Simulation summary

crystal	symmetry	method	remark	energy of mixing from HfSnSe4 and HfTiSe4 in the P-3m1 structure [meV/atom]
Hf2TiSnSe8	C2/m	rVV10	doubtful: the cell and its end members may not have kept one structure	17.93